DFT results

[N12] Al6C3N2 [R-3m], W substituting for Al (next to 1 N), 1 in 24 (remark: doubtful): net spin magnetic moment per cell = 0.307 μ_B, largest local spin magnetic moment μ_spin = 0.058 μ_B
[r²SCAN] wurtz-stannite Cu2HgSiS4, germanium substitutional on mercury (GeHg), substituted fraction x = 1/4: substitution energy = 0.64 eV
[r²SCAN] Ti2TaIr [P4/mmm], (110) surface, 4.4 Å slab: avg. NN distance rNN = 2.590 Å, film thickness t from the outermost nuclear positions = 2.357 Å, smallest interatomic separation = 2.553 Å
[r²SCAN] Nb5Mo3 [P4/mmm], neutral Nb vacancy (site 2 of 3), 32-atom cell, Nb-rich: ΔEf = 4.00 eV